First-principles data

[r2SCAN+rVV10] RePN₄ (R3̄m, no. 166): density = 4.50 g/cm³, energy above competing phases = 234 meV/atom, cohesive energy = 5.14 eV/atom
[r2SCAN+U] Co₂Mg₅O₇ (C2/m, no. 12): formation energy = -2.5 eV per atom
[r2SCAN+U] βII-lithium iron orthosilicate: density = 3.27 g/cm³, energy above competing phases = -24 meV/atom
[r2SCAN+rVV10] Sr₂OI₂ (Ibam, no. 72): density = 4.73 g/cm³, energy above competing phases = -9 meV/atom, cohesive energy = 4.35 eV/atom
[r2SCAN] tantalum orthoborate (TaBO₄) (I4₁/amd, no. 141): density = 8.00 g/cm³, energy above competing phases = -64 meV/atom [expt.: density 7.86 g/cm³ (behierite)]
[r2SCAN] Al₇Zn₈Mo₃V₂ (I4/mmm, no. 139): shear modulus = 95 GPa, Young's modulus = 232 GPa
[r2SCAN] B2 AlSc (211): surface energy = 1.5 J/m²
[r2SCAN] Li₇H₃O₂ (I4/mmm, no. 139): net magnetic moment = 0.0 μB per atom